Q: What does PET-MAD-S 1.6 (machine-learned potential) give for Cr2NbSi6 (space group C222) (+2% biaxial strain in the (001) plane)?
A: The strain energy is 10.93 meV per atom and the ⟨σ∥⟩ (tension positive) is 6.555 GPa.

Q: What does PBE give for SnSi4C5 (space group P3m1) (+1% uniaxial strain along [0001])?
A: The strain energy is 1.606 meV per atom and the uniaxial stress σ (positive in tension) is 4.483 GPa.

Q: What does LDA give for PbSe (space group Cmcm) (+2.4% uniaxial strain along [100], other dimensions held)?
A: The strain energy is 4.497 meV per atom and the uniaxial stress σ (positive in tension) is 2.138 GPa.

Q: What does PET-MAD-S 1.6+D3(BJ) (machine-learned potential) give for Al3Ga2InN6 (space group P3m1) (-3% uniaxial strain along [0001])?
A: The strain energy is 10.13 meV per atom and the uniaxial stress σ (positive in tension) is -9.237 GPa.

Q: What does PBEsol give for AlGa2InP4 (space group P-4m2) (+1.5% uniaxial strain along [001])?
A: The strain energy is 1.214 meV per atom and the uniaxial stress σ (positive in tension) is 1.276 GPa.

Q: What does GFN1-xTB (tight binding) give for zinc-blende GaP (-1% uniaxial strain along [110])?
A: The strain energy is 0.720 meV per atom and the uniaxial stress σ (positive in tension) is -1.048 GPa.

Q: What does PET-OMat-S (machine-learned potential) give for quartz (SiO2) (space group P3_121) (-1% biaxial strain in the (0001) plane)?
A: The strain energy is 0.804 meV per atom and the ⟨σ∥⟩ (tension positive) is -0.980 GPa.

Task: estimate the PET-OMAD-S (machine-learned potential) result for MoZrO4 (space group P2_1) (+4.5% uniaxial strain along [001], other dimensions held).
Answer: strain energy 18.14 meV per atom and uniaxial stress σ (positive in tension) 12.02 GPa

Q: What does MEAM (force field) give for NiFe5 (space group C2/m) (-1.2% uniaxial strain along [010])?
A: The strain energy is 0.485 meV per atom and the uniaxial stress σ (positive in tension) is -1.123 GPa.

Task: estimate the SevenNet-0 (machine-learned potential) result for PbTeO3 (space group P2_1/m) (+1% uniaxial strain along [010]).
Answer: strain energy 0.308 meV per atom and uniaxial stress σ (positive in tension) 0.554 GPa

Task: estimate the PET-OMat-S+D3(BJ) (machine-learned potential) result for Zn2SSe (space group P-4m2) (+1.6% biaxial strain in the (110) plane).
Answer: strain energy 2.605 meV per atom and ⟨σ∥⟩ (tension positive) 1.237 GPa

Q: What does PET-OMat-S (machine-learned potential) give for CoMnLa (space group Imma) (-3% biaxial strain in the (001) plane)?
A: The strain energy is 9.038 meV per atom and the ⟨σ∥⟩ (tension positive) is -2.407 GPa.

Task: estimate the PBE+D3(BJ) result for SnGeO4 (space group Cmmm) (+3% biaxial strain in the (001) plane, other dimensions held).
Answer: strain energy 22.79 meV per atom and ⟨σ∥⟩ (tension positive) 10.42 GPa

Q: What does PET-OMat-S (machine-learned potential) give for Al2Ga4PAs5 (space group Cm) (+1.5% biaxial strain in the (100) plane)?
A: The strain energy is 4.637 meV per atom and the ⟨σ∥⟩ (tension positive) is 2.094 GPa.

Q: What does GFN1-xTB (tight binding) give for NiCo3Si8 (space group C2/m) (+2.4% biaxial strain in the (100) plane)?
A: The strain energy is 10.82 meV per atom and the ⟨σ∥⟩ (tension positive) is 4.917 GPa.

Q: What does PBE give for ScAlO3 (space group R32) (+1.5% biaxial strain in the (10-10) plane, other dimensions held)?
A: The strain energy is 6.020 meV per atom and the ⟨σ∥⟩ (tension positive) is 6.360 GPa.

Q: What does PET-OMat-S (machine-learned potential) give for Mg6S4TeSe (space group P3) (-2.4% biaxial strain in the (0001) plane)?
A: The strain energy is 7.516 meV per atom and the ⟨σ∥⟩ (tension positive) is -2.037 GPa.

Task: estimate the PET-OMat-S (machine-learned potential) result for Cr2TiGe6 (space group C222) (-4.5% biaxial strain in the (001) plane, other dimensions held).
Answer: strain energy 59.67 meV per atom and ⟨σ∥⟩ (tension positive) -16.45 GPa

Task: estimate the SevenNet-l3i5+D3(BJ) (machine-learned potential) result for GaIn5Se5S (space group P3m1) (+3% uniaxial strain along [1-100]).
Answer: strain energy 3.824 meV per atom and uniaxial stress σ (positive in tension) 1.488 GPa

Q: What does GFN1-xTB (tight binding) give for AlGa3O6 (space group R3) (+3% biaxial strain in the (0001) plane)?
A: The strain energy is 16.50 meV per atom and the ⟨σ∥⟩ (tension positive) is 8.187 GPa.

Task: estimate the MACE-MPA-0 (machine-learned potential) result for VTiHfN3 (space group I4mm) (+2.4% biaxial strain in the (001) plane, other dimensions held).
Answer: strain energy 21.80 meV per atom and ⟨σ∥⟩ (tension positive) 13.14 GPa

Q: What does MACE-MPA-0 (machine-learned potential) give for AlBN2 (space group P-4m2) (-1% biaxial strain in the (110) plane)?
A: The strain energy is 1.641 meV per atom and the ⟨σ∥⟩ (tension positive) is -3.307 GPa.

Task: estimate the EAM (force field) result for FeNi (space group P4mm) (-0.5% biaxial strain in the (001) plane).
Answer: strain energy 0.231 meV per atom and ⟨σ∥⟩ (tension positive) -0.726 GPa

Task: estimate the PET-MAD-S 1.6 (machine-learned potential) result for tetragonal PbTiO3 (space group P4mm) (+2.4% biaxial strain in the (100) plane).
Answer: strain energy 5.290 meV per atom and ⟨σ∥⟩ (tension positive) 2.558 GPa